Simulation summary

## rhombohedral Y6Ni23(01-12) surface (R3m, no. 160)
r2SCAN meta-GGA results
surface energy: 1.89 J/m²

## Zn2InAsSe2 (Pmn21)
r2SCAN+rVV10 results
ρ_calc: 5.45 g/cc
energy of cohesion: 3.06 eV per atom

## tetragonal Bi2MgO6 (P42/mnm, no. 136)
r2SCAN meta-GGA results
ρ_calc: 7.81 g/cc
energy of cohesion: 3.98 eV per atom

## monoclinic Hf2TiNb4C5 (C2/m, no. 12)
r2SCAN meta-GGA results
E_form: -0.77 eV per atom

## rhombohedral AuScS2(01-15) surface (R-3m, no. 166)
r2SCAN meta-GGA results
surface energy: 0.55 J/m²

## WRe2Ge (Fm-3m)
r2SCAN meta-GGA results
atomic volume: 14.8 Å³ per atom

## monoclinic SrBe4O5(100) surface (C2, no. 5)
the study of adsorption in HSE06+D4 (starting from r2SCAN's structures) results
HSE06+D4 adsorption energy of fluorine: -2.49 eV

## Heusler Rh2MnPb
r2SCAN meta-GGA results
rigidity modulus: 51 GPa
Young's modulus (Y): 140 GPa

## orthorhombic ScMg2Ni (Pmmm, no. 47)
r2SCAN meta-GGA results
rigidity modulus: 30 GPa
Young's modulus (Y): 76 GPa

## InBO2 (R-3)
r2SCAN meta-GGA results
calculated energy gap: 0.00 eV

## Li4CaSi2S2 (P-3m1)
r2SCAN meta-GGA results
total magnetic moment per atom: 0.00 μB per atom

## monoclinic NaOH·H2O (P21/c, no. 14)
r2SCAN meta-GGA results
rigidity modulus: 10 GPa
Young's modulus (Y): 27 GPa

## Hf5GaSb3 (P63/mcm)
r2SCAN meta-GGA results
E_form: -0.62 eV per atom

## hexagonal Ge2MoN4 (P-6m2, no. 187)
HSE06 hybrid DFT results
calculated smallest direct gap: 1.91 eV
calculated band-gap energy (incl. SOC): 1.19 eV

## Nb2Mo2O11 (Imm2)
HSE06 hybrid DFT results
calculated energy gap: 3.18 eV

## tetragonal Mn8Ge (I4/mmm, no. 139)
r2SCAN meta-GGA results
remark: the magnetic order is undecided
total magnetic moment per atom: 0.00 μB per atom